Calculated properties

orthorhombic TaCoNi (Imma, orthorhombic) was studied in r2SCAN (remark: doubtful: the cell and its end members may not have kept one structure), where its mixing energy relative to TaCo2 and TaNi2 in the Fd-3m structure equals 15.25 meV atom⁻¹.